Q: What does r2SCAN give for ThCd3 (10-10) in P63/mmc?
A: The surface energy σ is 0.84 J m-2.